When HgNb$_{4}$C$_{2}$As [P-6m2] is calculated with MS2, the average DOS within approximately ±0.2 eV of the Fermi level is 0.330 states/eV per atom.

We ran GGA-PBEsol on LaCr2AlO6 [R3] (remark: not the ground state) and found that its magnetic moment is 0.60 μB per atom.

We ran HSE on Li2MgGeTe4 [I-4] and found that its formation energy is -0.73 eV/atom.

We ran GGA-PBEsol on Cu2Sn2Te3 [P21/c] (at 4 GPa) and found that its average volume per atom is 22.4 Å3/atom.